Calculated properties

We ran HSE06 on C on the N site adjacent to a vacant B site in h-BN (q = -1, S = 1/2, approximately C1 symmetry, experimental lattice) (remark: a lower, rearranged state exists) and found that its total net spin on boron atoms is 0.20 electrons, its total net spin on carbon atoms is 0.62 electrons and its total net spin on nitrogen atoms is 0.19 electrons.

We ran TASK on r²SCAN+rVV10 geometries on a RuAl(110)/Pca2_1-Hf$_{0.5}$Zr$_{0.5}$O$_2$(001)/RuAl(110) heterostructure under short-circuit boundary conditions (8 cation planes thick, ordered alloy, CsCl-type RuAl strained to the film, abrupt single-domain model, polarization referenced to cubic fluorite, 1/2 F added per outermost cation at the top interface, P pointing away from the top interface) (remark: not checked against measurements) and found that its electric field in the film perpendicular to the interfaces (positive in the polarisation direction) is 1.6 MV/cm.